{"compound": "PrAuSb2", "space_group": "P4/nmm", "method": "optB86b-vdW", "ΔHf [eV/atom]": -0.74}
{"compound": "Pd4Cu3", "space_group": "C2/m", "method": "DFT (r2SCAN)", "ΔHf [eV/atom]": -0.02}